r²SCAN gives a neutral interstitial lithium atom in LaTl<sub>5</sub>S<sub>4</sub> (space group No. 2) (supercell size: 30 atoms) a calculated largest energy gap near the Fermi level of 0.977 eV and a calculated gap between the highest occupied and lowest unoccupied levels of 0.000 eV.
MACE-MPA-0 (machine-learned potential) predicts that a neutral tin-site vacancy in Ba<sub>4</sub>Sn<sub>2</sub>Bi<sub>5</sub> (space group No. 2) (pure-element reservoirs, 33-atom supercell) has a ΔE<sub>f</sub> of 0.5 eV.